formula  symmetry  method  remark  result
monoclinic K₅SnAs₃  P2₁/c  r²SCAN+rVV10 shifted to the HSE06 gap  -  refractive index at long wavelengths 2.61; electronic permittivity 6.79; refractive index at 589 nm 3.17; birefringence at long wavelengths 0.090; birefringence at 589 nm 0.597; onset of direct absorption at 1 per μm 1.42 eV
rhombohedral Ca₃NiCl₈  R-3m  r²SCAN+U+rVV10 shifted to the HSE06 gap  -  refractive index at long wavelengths 1.72; electronic permittivity 2.95; refractive index at 589 nm 1.74; birefringence at long wavelengths 0.043; birefringence at 589 nm 0.047; Abbe number 41
NaCaTlSn  F-43m  r²SCAN shifted to the HSE06 gap  The value of refractive_index_at_long_wavelengths lies beyond what a crystal can have, so it's doubtful  refractive index at long wavelengths 9.39; electronic permittivity 88.2; refractive index at 589 nm 0.78; onset of direct absorption at 1 per μm 0.54 eV; calculated onset above band gap 0.18 eV; onset of direct absorption at 10 per μm 0.63 eV
monoclinic C₆H₂N₃Cl₃  P2₁  r²SCAN+rVV10 shifted to the HSE06 gap  -  refractive index at long wavelengths 1.90; electronic permittivity 3.61; refractive index at 589 nm 1.97; birefringence at long wavelengths 0.558; birefringence at 589 nm 0.633; Abbe number 18
rhombohedral AgInF₆  R-3  r²SCAN shifted to the HSE06 gap  -  refractive index at long wavelengths 1.80; electronic permittivity 3.22; refractive index at 589 nm 1.91; birefringence at long wavelengths 0.069; birefringence at 589 nm 0.117; Abbe number 6.7
trigonal Zr₃I₂Br₄  P3m1  r²SCAN+rVV10 shifted to the HSE06 gap  -  refractive index at long wavelengths 3.08; electronic permittivity 9.50; refractive index at 589 nm 4.14; birefringence at long wavelengths 0.957; birefringence at 589 nm 2.346; onset of direct absorption at 1 per μm 1.61 eV
monoclinic K₂NdErSe₄  P2/m  r²SCAN+rVV10 shifted to the HSE06 gap  -  refractive index at long wavelengths 2.29; electronic permittivity 5.25; refractive index at 589 nm 2.45; birefringence at long wavelengths 0.136; birefringence at 589 nm 0.191; onset of direct absorption at 1 per μm 3.25 eV
monoclinic MgV₂(PO₄)₂  C2/c  r²SCAN+U shifted to the HSE06 gap  -  refractive index at long wavelengths 1.73; electronic permittivity 2.98; refractive index at 589 nm 1.75; birefringence at long wavelengths 0.012; birefringence at 589 nm 0.014; Abbe number 48